HSE06 predicts that LaGdNi4Ga2 (P-6m2, hexagonal) (pressure: 12 GPa) has a DOS near EF (about ±0.2 eV) of 0.421 states/eV per atom, a spin polarization around the Fermi energy of -0.84 % and a largest single-site spin moment (m_max) of 7.065 μB.
MACE-MPA-0 (machine-learned potential) gives MnNi5Cu2 (I4/mmm) an incompressibility of 166 GPa.